First-principles data

Formula; Symmetry; Case; Method; Remark; Result
fergusonite YNbO4; C2/c; neutral Y-on-Nb antisite, 24-atom cell; DFT-PBEsol; -; "M_tot per cell 2 μ_B; maximum atom-resolved spin moment 0.449 μ_B"
Li2MnN2; P-3m1; neutral N vacancy, 45-atom cell; PBE0; -; "M_tot per cell 28 μ_B; maximum atom-resolved spin moment 3.473 μ_B"
AlN; F-43m; neutral Al-on-N antisite, 32-atom cell; DFT-PBE; -; "M_tot per cell 2.03 μ_B; maximum atom-resolved spin moment 0.265 μ_B"
NaInF4; R-3m; Ca substituting for In, 1 in 4; DFT (LDA); doubtful: a missing or small moment may come from starting with too little spin, or none; "M_tot per cell 0.000 μ_B; maximum atom-resolved spin moment 0.000 μ_B"
GaAlB4N6; Cm; Zn at the Al position, 1 of 6 replaced; r²SCAN+rVV10; doubtful: the moment doesn't fit the electron count, so bands are partly filled on this k-mesh; "M_tot per cell 0.762 μ_B; maximum atom-resolved spin moment 0.100 μ_B"
In4As3P; P-43m; neutral P vacancy, 32-atom cell; DFT-PBEsol; doubtful; "M_tot per cell 0.500 μ_B; maximum atom-resolved spin moment 0.029 μ_B"
Sn3Si3N8; P-6; Bi substituting for Si, 1 in 6; DFT (LDA); doubtful: the k-mesh, or the interpolation on it, may be too coarse; "M_tot per cell 0.333 μ_B; maximum atom-resolved spin moment 0.086 μ_B"
Ba2LaTaO6; R-3; N at the O position, 8.33% N doping; DFT-PBE; -; "M_tot per cell 1 μ_B; maximum atom-resolved spin moment 0.592 μ_B"
Al7P4As3; R3m; neutral As vacancy (site 3 of 3), calculated in a cell of 42 atoms; DFT-PBE; doubtful; "M_tot per cell 0.111 μ_B; maximum atom-resolved spin moment 0.005 μ_B"
Ge2SiN4; Pm; neutral Si vacancy (site 2 of 2), calculated in a cell of 42 atoms; DFT-PBEsol; -; "M_tot per cell 4 μ_B; maximum atom-resolved spin moment 0.700 μ_B"
HfSnO4; P21/m; neutral Hf vacancy, calculated in a cell of 24 atoms; optB88-vdW; -; "M_tot per cell 4 μ_B; maximum atom-resolved spin moment 0.709 μ_B"
BaHCl; P4/nmm; neutral H interstitial, 24-atom cell; DFT-PBEsol; -; "M_tot per cell 1 μ_B; maximum atom-resolved spin moment 0.054 μ_B"
NiO; R-3m; Cu at the Ni position, 1 of 14 replaced; PBE+U; -; "M_tot per cell 1 μ_B; maximum atom-resolved spin moment 1.667 μ_B"
rhombohedral BiFeO3; R3c; neutral Bi-on-Fe antisite, 30-atom cell; r²SCAN+rVV10; -; "M_tot per cell 5 μ_B; maximum atom-resolved spin moment 3.765 μ_B"
Rb2PbCl6; Fm-3m; neutral Rb vacancy, calculated in a cell of 36 atoms; HSEsol; doubtful; M_tot per cell 1 μ_B
Na3AuS2; R-3c; As at the S position, 12.5% As doping; DFT-PBEsol; -; "M_tot per cell 0.999 μ_B; maximum atom-resolved spin moment 0.276 μ_B"